{"compound": "Al10 Mg1 O16", "space_group": "R3m, rhombohedral", "method": "DFT-r2SCAN", "unit-cell edge length a [Å]": 5.656, "c lattice constant [Å]": 27.09}